Simulation summary

compound, space group, functional, volume [Å³/atom]
tetragonal Ca2MgHg4Ga3, No. 115, r2SCAN+SOC, 22.6
tetragonal Sn2TiO4, No. 135, DFT-PBEsol, 15.2